Computed values

| crystal | space group | method | bulk modulus −V(∂P/∂V) [GPa] |
|---|---|---|---|
| La5Pt2Ag | I4/mcm | r2SCAN | 44.8 |